formula  case  method  remark  result
amorphous InGaZnO4  O atom (bonded to 2 In, 1 Ga and 1 Zn; 3.71 Å from the defect) at interstitial H (charge +1; as a hydroxyl; nearest metals Ga at 2.3 Å, Zn at 2.5 Å, Zn at 2.5 Å, In at 2.6 Å and Zn at 2.7 Å)  LAK on r2SCAN geometries  such values missed their lab check; a learned potential made the glass; the sign means little, as η is near 1  NQCC C_Q for ¹⁷O 2.21 MHz
bare Ge(100), with buckled dimers (p(2×2))  Mo atom (in ClMoO2; bonded to 2 O and Cl, and to 2 Ge of the surface) of the adsorbed product of the step MoO2Cl2 → MoO2Cl* + Cl*, coverage 0.78 per nm²  HSE06 ΔSCF on r2SCAN+rVV10 geometries  its lab check passed, but had no case like this; its calibration, in a metal, may not carry over; the product may have lower forms; less sure, as electrons probably drifted into a level that the hole pulls down; less sure for a transition metal in a compound  Mo 3d5/2 binding energy (referenced to the vacuum level of the adsorbate-free surface, calibrated to one measured line) 235.48 eV
two-atom system of uncharged Mg and Ca in free space  lowest electronic state found, relative to the separated-atom limit  scalar-relativistic PBE0  not checked against measurements  potential energy of interaction with the atoms 0.125 Å apart 11912.9 eV; potential energy of interaction with the atoms 0.15 Å apart 8687.5 eV; potential energy of interaction with the atoms 0.2 Å apart 5008.8 eV; potential energy of interaction with the atoms 0.25 Å apart 3140.9 eV; potential energy of interaction with the atoms 0.3 Å apart 2121.2 eV; potential energy of interaction with the atoms 0.35 Å apart 1524.4 eV
C2F5 + H⁻ channel of DEA to gaseous C2HF5  parent molecule: pentafluoroethane  ωB97M-V//ωB97X-D3(BJ)  not checked against measurements  thermochemical reaction threshold ΔE(0 K) 3.61 eV
gaseous Nb(NtBu)Br2  name: dibromo(tert-butylimido)niobium  ωB97M-V//ωB97X-D3(BJ)  -  ΔE_relax (cation, neutral geometry → cation geometry) -0.40 eV
clean Al(111)  recoil ejection of Al from the surface, primary knock-on atom: outermost Al with 9 Al–Al bonds to the surface, 4.55 eV along the outward normal, 0.83 nm² simulation cell, 0 K, one trajectory  r2SCAN molecular dynamics  -  potential energy change at 81.32 fs 3.38 eV; potential energy change at 102.86 fs 3.82 eV
clean α-Al2O3(0001) surface  ordered monolayer of the carboxylic acid C5H10O2 (R-COOH → RCOO* + H*, R = butyl, H* on a surface anion), Γ = 3.41 molecules nm⁻², 2/cell  rev-vdW-DF2  this kind of calculation missed its lab check; such tilts were far too large; a surface atom has sunk, which raises the work function, and another form may be as low  mean chain tilt from the substrate normal 78.5 deg
Bi adatom on a freestanding 1T-phase HfSe2 monolayer  -  HSE06 hybrid DFT  not checked against measurements  charge-neutral formation energy relative to the elemental solid of Bi 2.15 eV
bare RuAl(110)  surface Al atom (bonded to 6 Ru and 2 Al, and to Nb of the adsorbate; 0.3 Å below the adsorbate-free surface's top heavy atom) beside intact adsorbed NbCl5, coverage 1.00 per nm²  RPBE ΔSCF on r2SCAN+rVV10 geometries  its lab check passed, but had no case like this; its calibration, in a metal, may not carry over; at best metastable, as a reacted form is lower  Al 2p3/2 core-level binding energy (CLBE, Fermi-level reference, aligned to one measured peak) 71.46 eV
8-cation-layer unsupported (112) slab of anatase TiO2 (space group I41/amd)  clean slab  LDA on r2SCAN+rVV10 geometries  not checked against measurements; these methods wrongly put other TiO2 phases below rutile  energy difference ΔE relative to the bulk tetragonal rutile (P42/mnm) phase 212.0 meV per cation; total energy of the uncleaved crystal relative to that of bulk rutile (space group P42/mnm) -35.8 meV per cation
gaseous GeMe3Br  name: bromotrimethylgermane  B2GP-PLYP-D3(BJ)//ωB97X-D3(BJ)  not checked against measurements; the ion is at best metastable  anion vertical detachment energy (anion consists of loosely bound fragments) 3.45 eV
fifth intermediate in the aqueous cleavage of the Si-N bond of Si(NH2)2F-N(SiH3)2 (a cluster model of silicon nitride) by water (helped by H3PO4)  3 further explicit waters, etchant at 1 mol/L, associative path; at this point: adduct  B3LYP-D4/C-PCM  -  Si–N distance to the leaving group 1.827 Å
vacancy-compensated Al-doped Hf0.5Zr0.5O2 in the antipolar Pbca structure, 6.25% Al on cation sites, 1.56% V_O on O sites  lattice-matched to the polar phase's (001) plane under +2% biaxial strain, own minimum-energy orientation, cation disorder from a single Hf15Zr15Al2O63 SQS  HSE06 on r2SCAN+rVV10 geometries  not checked against measurements  computed bandgap energy (counting any defect levels) 5.28 eV
two-atom system of uncharged K and Se in free space  lowest electronic state found, relative to the separated-atom limit  scalar-relativistic LDA  not checked against measurements  potential energy of interaction with the atoms 0.2 Å apart 11779.0 eV; potential energy of interaction with the atoms 0.25 Å apart 7187.4 eV; potential energy of interaction with the atoms 0.3 Å apart 4665.4 eV; potential energy of interaction with the atoms 0.35 Å apart 3204.8 eV; potential energy of interaction with the atoms 0.4 Å apart 2305.2 eV; potential energy of interaction with the atoms 0.45 Å apart 1677.7 eV
interstitial hydrogen in amorphous indium zinc oxide (In:Zn = 5:1)  mean over O sites whose first shell is 2 In + 1 Zn  r2SCAN meta-GGA  a learned potential made the glass; not checked against measurements  relative energy with respect to the average oxygen site, charge +1 -0.30 eV
Al(CH3)2ClF adsorbed on Al-terminated Al3Ti(110)  -  rev-vdW-DF2  -  net QTAIM charge on the adsorbate -0.98 e; work-function difference between the surface with and without the adsorbate, one adsorbate per 1.4 nm² 0.20 eV; highest harmonic wavenumber of the adsorbate 3005 cm^-1